DFT results

* trigonal Ti₂CN (space group P3̄m1): PBE crystal density 5.076 g/cc, avg. NN distance rNN 2.147 Å, lattice parameter a 2.991 Å, lattice constant c 5.143 Å, ⟨dNN⟩ (Ti site, 6-fold coordination) 2.153 Å
* trigonal In₂PAs (space group P3m1): PBE crystal density 4.975 g/cc, avg. NN distance rNN 2.610 Å, lattice parameter a 4.285 Å, lattice constant c 7.044 Å, ⟨dNN⟩ (In site, 4-fold coordination) 2.630 Å
* ZrNb2PdSi4 (space group Pm): PBEsol crystal density 6.659 g/cc, avg. NN distance rNN 2.510 Å, lattice parameter a 5.154 Å, cell length b 3.735 Å, lattice constant c 6.447 Å, angle between the a and c axes of the conventional cell 95.05 deg
* L1₂-ordered Pt₃Ag: r2SCAN crystal density 18.36 g/cc, avg. NN distance rNN 2.809 Å, lattice parameter a 3.972 Å, ⟨dNN⟩ (Ag site, 12-fold coordination) 2.809 Å [lab value: a = 3.9 Å (AuCu3 I type (L1_2))]
* orthorhombic W₃SnS₄Se₄ (space group Pmm2): PBE+D3(BJ) crystal density 7.684 g/cc, avg. NN distance rNN 2.476 Å, lattice parameter a 3.252 Å, cell length b 12.41 Å, lattice constant c 5.967 Å, ⟨dNN⟩ (W site, 6-fold coordination) 2.484 Å
* hawleyite (CdS): PBEsol crystal density 4.831 g/cc, avg. NN distance rNN 2.527 Å, lattice parameter a 5.835 Å, ⟨dNN⟩ (Cd site, 4-fold coordination) 2.527 Å [lab value: density 4.82 g/cm³ (cubic), a = 5.818 Å (β (cubic))]
* orthorhombic GaBNAs (space group Pmn2₁): r2SCAN crystal density 5.558 g/cc, avg. NN distance rNN 1.796 Å, lattice parameter a 3.293 Å, cell length b 5.650 Å, lattice constant c 5.443 Å, ⟨dNN⟩ (As site, 3-fold coordination) 2.078 Å
* trigonal In₂PbHfO₄ (space group P3̄m1): PBEsol crystal density 6.921 g/cc, avg. NN distance rNN 2.139 Å, lattice parameter a 3.308 Å, lattice constant c 17.20 Å, ⟨dNN⟩ (In site, 2-fold coordination) 2.700 Å
* monoclinic Ca₂ZnCl₆ (space group C2/m): PBE+D3(BJ) crystal density 2.619 g/cc, avg. NN distance rNN 2.548 Å, lattice parameter a 6.755 Å, cell length b 11.74 Å, lattice constant c 6.152 Å, angle between the a and c axes of the conventional cell 111.4 deg
* tetragonal Mn₃Ru₃Sn₂ (space group P4mm): PBEsol crystal density 10.16 g/cc, avg. NN distance rNN 2.634 Å, lattice parameter a 3.990 Å, lattice constant c 7.241 Å, ⟨dNN⟩ (Ru site, 12-fold coordination) 2.757 Å
* rhombohedral Cu₆InAuS₄ (space group R3̄), -1% biaxial strain in the (10-10) plane: PBEsol (remark: doubtful: the cells may differ in a second way, such as a distortion that only some of them made, so their differences needn't come from the stated change) crystal density 7.158 g/cc, avg. NN distance rNN 2.405 Å, minimum first-shell distance around Cu 2.346 Å, d_max from Cu to its first coordination shell 2.620 Å, strain perpendicular to the (101̄0) plane 1.191 %
* tetragonal PtNi₂CoAl₂ (space group P4mm): PBE crystal density 9.469 g/cc, avg. NN distance rNN 2.485 Å, lattice parameter a 2.865 Å, ⟨dNN⟩ (Co site, 14-fold coordination) 2.719 Å
* trigonal Ge₂InGaSe₅ (space group P3m1): rev-vdW-DF2 crystal density 5.762 g/cc, avg. NN distance rNN 2.690 Å, lattice parameter a 3.908 Å, lattice constant c 15.79 Å, mean first-shell distance at the Se site 2.766 Å
* rhombohedral ZnScAlO₄ (space group R3m): PBEsol crystal density 4.213 g/cc, avg. NN distance rNN 1.971 Å, lattice parameter a 3.250 Å, lattice constant c 26.02 Å, ⟨dNN⟩ (Zn site, 4-fold coordination) 1.988 Å
* rhombohedral YAl₃O₆ (space group R3̄): PBEsol crystal density 4.034 g/cc, avg. NN distance rNN 1.899 Å, lattice parameter a 4.878 Å, lattice constant c 15.94 Å, ⟨dNN⟩ (Y site, 6-fold coordination) 2.273 Å
* hexagonal RuCo₃ (space group P6̄m2): PBEsol crystal density 10.29 g/cc, avg. NN distance rNN 2.451 Å, lattice parameter a 2.553 Å, lattice constant c 7.947 Å, ⟨dNN⟩ (Ru site, 12-fold coordination) 2.536 Å
* rhombohedral Co₄ZnGe₃ (space group R3): PBEsol crystal density 9.085 g/cc, avg. NN distance rNN 2.342 Å, lattice parameter a 6.389 Å, lattice constant c 8.051 Å, ⟨dNN⟩ (Zn site, 13-fold coordination) 2.619 Å
* orthorhombic ZnCdTa₂O₇ (space group Imma): PBEsol crystal density 7.991 g/cc, avg. NN distance rNN 2.018 Å, lattice parameter a 7.187 Å, cell length b 7.316 Å, lattice constant c 10.30 Å, ⟨dNN⟩ (Ta site, 6-fold coordination) 1.958 Å
* In2GeHfO7 (space group Cm): PBEsol crystal density 6.407 g/cc, avg. NN distance rNN 1.888 Å, lattice parameter a 6.683 Å, cell length b 8.861 Å, lattice constant c 5.287 Å, angle between the a and c axes of the conventional cell 101.0 deg
* trigonal Sn₃SiS₂Se₆ (space group P3̄m1): PBE+D3(BJ) crystal density 5.400 g/cc, avg. NN distance rNN 2.631 Å, lattice parameter a 3.703 Å, lattice constant c 23.87 Å, ⟨dNN⟩ (Si site, 6-fold coordination) 2.545 Å
* tetragonal CaMgH₄ (space group P4/mmm): PBEsol crystal density 1.776 g/cc, avg. NN distance rNN 2.146 Å, lattice parameter a 3.551 Å, lattice constant c 5.074 Å, ⟨dNN⟩ (H site, 10-fold coordination) 2.385 Å
* Nb (space group Im-3m): r2SCAN crystal density 8.573 g/cc, avg. NN distance rNN 2.859 Å, lattice parameter a 3.302 Å, ⟨dNN⟩ (Nb site, 8-fold coordination) 2.859 Å [lab value: density 8.578 g/cm³ (bcc (A2), 293 K), a = 3.294 Å]
* tetragonal ZrGeN₂ (space group P4/mmm): PBEsol crystal density 6.734 g/cc, avg. NN distance rNN 2.266 Å, lattice parameter a 3.205 Å, lattice constant c 4.606 Å, ⟨dNN⟩ (Ge site, 6-fold coordination) 2.278 Å
* Ca2ZrRuO6 (space group P4/mmm): PBEsol (remark: not the ground state) crystal density 4.819 g/cc, avg. NN distance rNN 2.128 Å, lattice parameter a 3.989 Å, lattice constant c 7.979 Å, ⟨dNN⟩ (Ca site, 12-fold coordination) 2.821 Å
* InGaSb2 (space group P3m1): PBEsol crystal density 5.626 g/cc, avg. NN distance rNN 2.698 Å, lattice parameter a 4.454 Å, lattice constant c 7.355 Å, ⟨dNN⟩ (Sb site, 4-fold coordination) 2.739 Å
* 1T-CrS₂: rVV10 crystal density 3.634 g/cc, avg. NN distance rNN 2.370 Å, lattice parameter a 3.372 Å, lattice constant c 5.388 Å, ⟨dNN⟩ (S site, 3-fold coordination) 2.370 Å
* GeHf3O8 (space group Cmcm): PBE crystal density 8.514 g/cc, avg. NN distance rNN 1.995 Å, lattice parameter a 6.327 Å, cell length b 13.44 Å, lattice constant c 6.752 Å
* PtNiAu2 (space group P2/m): PBEsol crystal density 18.00 g/cc, avg. NN distance rNN 2.704 Å, lattice parameter a 4.759 Å, cell length b 2.800 Å, lattice constant c 13.46 Å, angle between the a and c axes of the conventional cell 91.63 deg
* tetragonal Zn₃As₂ (space group P4₂/nmc): PBE crystal density 5.434 g/cc, avg. NN distance rNN 2.470 Å, lattice parameter a 8.441 Å, lattice constant c 11.87 Å, mean first-shell distance at the As site 2.532 Å [lab value: density 5.578 g/cm³ (D5_9, tetragonal), a = 8.34 Å (tP40)]
* Tl2Ga2Se3Te (space group R3m): PBE+D3(BJ) crystal density 6.684 g/cc, avg. NN distance rNN 2.630 Å, lattice parameter a 4.010 Å, lattice constant c 48.84 Å, ⟨dNN⟩ (Tl site, 4-fold coordination) 2.753 Å
* trigonal ScBN₂ (space group P3m1): rev-vdW-DF2 crystal density 3.757 g/cc, avg. NN distance rNN 1.819 Å, lattice parameter a 2.936 Å, lattice constant c 9.918 Å, mean first-shell distance at the Sc site 1.995 Å
* orthorhombic AlB₃Sb₄ (space group Imm2): PBE+D3(BJ) crystal density 4.969 g/cc, avg. NN distance rNN 2.226 Å, lattice parameter a 3.876 Å, cell length b 13.65 Å, lattice constant c 6.902 Å, mean first-shell distance at the Sb site 2.231 Å